rhombohedral NiCo3O8 (No. 166) by r2SCAN+U+rVV10 -> highest spin moment in any atom-centred sphere 1.04 μ_B
monoclinic MgPd3B (No. 8) by r2SCAN -> product of resistivity and electron mean free path along the least favourable axis 28.5 ×10⁻¹⁶ Ω m²